First-principles data

Within LAK on r2SCAN geometries, an O atom (bonded to 1 In, 1 Ga and 2 Zn at 1.97 to 2.17 Å) in In-Ga-Zn oxide (amorphous, 3:1:2 metal atomic ratio) (quenched structure 2, no defects) (remark: such values missed their lab check; a learned potential made the glass) is found to have an electric quadrupole coupling constant C_Q of the O-17 nucleus of -2.72 MHz.
Within r2SCAN, an In atom (bonded to 5 O; to 6 O without the defect; 2.41 Å from the defect) at an O vacancy (charge +2; the missing O was bonded to 2 In, 1 Ga and 1 Zn; nearest metals Zn at 2.0 Å, In at 2.3 Å, In at 2.4 Å, Ga at 2.5 Å and Ga at 2.7 Å) in In-Ga-Zn oxide (amorphous, 4:2:3 metal atomic ratio) (remark: such values missed their lab check, which had only other elements; a learned potential made the glass; the sign means little, as η is near 1) is found to have a ¹¹⁵In C_Q of -138 MHz and a η (EFG) of 0.95.
Within PBEsol on rescaled RPBE geometries, one oxygen atom captured by a single vacancy in Co in Fm-3m (FM spin configuration) (remark: not checked against measurements) is found to have a log10 of the vacancy-to-host-atom ratio at which half of the oxygen is trapped at 100 °C of -15.0, a log10 of the vacancy-to-host-atom ratio at which half of the oxygen is trapped at 400 °C of -8.7 and a log10 of the vacancy-to-host-atom ratio at which half of the oxygen is trapped at 800 °C of -5.8.
Ru(MeCp) adsorbed on Ru(0001) was studied in rev-vdW-DF2, where its net atoms-in-molecules (AIM) charge of the adsorbate equals 0.13 e, its adsorption-induced work function change at a coverage of one adsorbate per 1.02 nm² equals -0.95 eV and its harmonic ν_max of the adsorbate equals 3158 cm^-1.
Within r2SCAN-D4//ωB97X-D3(BJ), the gas-phase reaction MoOCl3 + SiH3N(CH3)2 → MoO(N(CH3)2)Cl2 + SiH3Cl (remark: not checked against measurements) is found to have an enthalpy barrier at 298 K with respect to the free reactants on the doublet potential energy surface of -27.3 kJ mol⁻¹.
OH on P's site in free-standing monolayer phosphorene was studied in rev-vdW-DF2 (remark: such values missed their lab check), where its (0/1-) thermodynamic transition level above the valence band edge equals 1.65 eV, its (0/1-) thermodynamic transition level below the conduction band edge equals -0.86 eV and its charge-state transition energy E(0/-1) on the absolute vacuum scale equals -3.51 eV.
the gas-phase fragmentation of precursor ion CuCl(OH)⁺ to product ion CuCl⁺ and neutral OH was studied in ωB97M-V//ωB97X-D3(BJ) (remark: not checked against measurements; unsure, as CCSD(T) disagrees; a ground state's spin is unsure), where its E_diss at 0 K equals 1.78 eV.
Bis(ethylcyclopentadienyl)ruthenium adsorbed on amorphous InGaZnO4 surface with an OH density of 6.9 nm⁻² (slab cell with a surface area of 1.16 nm²) was studied in transition-state theory on r2SCAN+rVV10 (remark: not checked against measurements; crowded by its periodic images; one patch of a glass that a learned potential made; the slab has a lower form), where its Arrhenius parameter Ea of molecular desorption at 250 °C equals 1.19 eV, its log10 of the pre-exponential for desorption of the adsorbed molecule without reaction, in s⁻¹, at 250 °C equals 17.9, its base-10 logarithm of the rate constant for desorption of the intact molecule in s⁻¹ at 150 °C equals 3.7, its base-10 logarithm of the rate constant for desorption of the intact molecule in s⁻¹ at 250 °C equals 6.5, its base-10 logarithm of the rate constant for desorption of the intact molecule in s⁻¹ at 350 °C equals 8.3 and its base-10 logarithm of the rate constant for desorption of the intact molecule in s⁻¹ at 450 °C equals 9.6.